NbWSSe3 (P3m1) (at 4 GPa) was studied in HSE06+D3(BJ), where its density of states within about 0.2 eV of the Fermi level equals 0.331 states/eV per atom.

F6FeSc (R-3) was studied in DFT-PBEsol, where its net moment equals 0.62 μB per atom.

AlO4W (Cmmm) ((010) biaxial strain, ε = +1.2%) was studied in DFT-r2SCAN, where its density of states within about 0.2 eV of the Fermi level equals 0.163 states/eV per atom, its energy relative to the unstrained cell equals 5.306 meV/atom and its mean in-plane stress, positive in tension equals 7.012 GPa.

Within LAK, BaCdO2 (R-3m) is found to have a calculated band gap of 2.16 eV.